Simulation summary

SevenNet-l3i5 (machine-learned potential) run on Zn2Al2O5 (space group No. 194) finished: elastic constant C44 = 53.68 GPa
SevenNet-0 (machine-learned potential) run on Zn2ZrTiO6 (space group R3) finished: elastic constant C44 = 36.54 GPa, Poisson's ratio (Hill average) = 0.308, longitudinal speed of sound in a polycrystal = 5.344 km/s, transverse speed of sound in a polycrystal = 2.813 km/s, elastic Debye temperature = 410.9 K
PET-OMAD-S (machine-learned potential) run on Pd2SeTe (space group No. 187) finished: elastic constant C44 = 9.58 GPa, Poisson's ratio (Hill average) = 0.444, longitudinal speed of sound in a polycrystal = 3.928 km/s, transverse speed of sound in a polycrystal = 1.244 km/s, elastic Debye temperature = 156.6 K
rigid-ion Morse (force field) run on Sr3Ti2SnO9 (space group No. 123) finished: elastic constant C44 = 110.4 GPa, Poisson's ratio (Hill average) = 0.254, longitudinal speed of sound in a polycrystal = 7.291 km/s, transverse speed of sound in a polycrystal = 4.186 km/s, elastic Debye temperature = 595.7 K